Calculated properties

orthorhombic Ag2Au7Ga2 (Immm, no. 71) was studied in DFT (r2SCAN), where its field gradient Vzz (Ag) equals -2.40 ×10²¹ V/m², its field gradient's asymmetry (Ag) equals 0.11, its field gradient Vzz (Ga) equals -1.89 ×10²¹ V/m², its field gradient's asymmetry (Ga) equals 0.68, its quadrupole coupling size (Ga) equals 7.81 MHz and its highest NQR line (Ga) equals 4.19 MHz. Within DFT (r2SCAN), Li2MgSnS4 (I-4) is found to have a field gradient Vzz (Mg) of -0.079 ×10²¹ V/m², a field gradient's asymmetry (Mg) of 0.00, a quadrupole coupling size (Mg) of 0.382 MHz, a highest NQR line (Mg) of 0.115 MHz, a field gradient Vzz (Sn) of -0.193 ×10²¹ V/m² and a field gradient's asymmetry (Sn) of 0.00.